Calculated properties

Task: estimate the BEEF-vdW result for W substituting for Mo (site 2 of 4) in VMo7 (P4/mmm) (1 in 28).
Answer: density of states within about 0.4 eV of the Fermi level 0.572 states/eV per atom